* ligand redistribution SiHCl(CH<sub>3</sub>)<sub>2</sub>(g) + BH<sub>3</sub>(g) → SiH<sub>2</sub>ClCH<sub>3</sub>(g) + BH<sub>2</sub>CH<sub>3</sub>(g): CCSD(T)//ωB97X-D3(BJ) (remark: not checked against measurements) enthalpic barrier at 298 K from infinitely separated reactants along the singlet reaction path 59.8 kJ mol⁻¹
* ZrCl4 adsorbed on fluorinated anatase TiO2(001), with 4.7 terminal F per nm², coverage 0.78 per nm², intact: r²SCAN+rVV10 (remark: the real surface's reconstruction is left out) surface deformation energy 3.75 eV, adsorbate preparation energy 4.67 eV, interaction energy of the strained adsorbate and surface in the distortion/interaction analysis -10.61 eV, ΔE<sub>c</sub>,nl on adsorption (nonlocal dispersion term) -0.86 eV, ΔZPE of adsorption 0.06 eV, highest harmonic ν̃ of the adsorbate 357 cm-1
* 4H-SiC, nearest-neighbor F<sub>i</sub>–Al<sub>Si</sub> pair, ground-state configuration in each charge state: HSE06 (remark: not checked against measurements) P<sub>min</sub> (q = 0), lowest principal value of the elastic dipole tensor P<sub>ij</sub> (P > 0 for expansion) 11.9 eV, intermediate eigenvalue of the elastic dipole tensor in charge state 0 (positive for lattice expansion) 12.4 eV, largest eigenvalue of the defect force-dipole tensor at charge 0 (positive when the defect expands the lattice) 30.5 eV
* amorphous InGaZnO<sub>4</sub> with an areal OH density of 6.9 groups/nm², reaction O-Zr(C5H5)(NMe2)2* + H2O → O-Zr(C5H5)(NMe2)(OH)* + HNMe2 (co-reactant's ligand exchange; following O-H* + ZrCp(NMe2)3 → O-Zr(C5H5)(NMe2)2* + HNMe2; the grafted Zr is bonded to two O of the surface), surface cell area 1.16 nm²: HSE06-D3(BJ)//r²SCAN+rVV10 (remark: not checked against measurements; one patch of a glass that a learned potential made) adsorption energy of the reactant before it reacts (negative values mean binding) -0.92 eV, overall reaction energy, from separated reactants to separated products 0.58 eV, reaction energy at the most stable site found, from separated reactants to separated products -0.47 eV, pre-desorption reaction energy, from separated reactants to adsorbed products -1.05 eV, ΔE<sub>des</sub> of the gaseous product 1.64 eV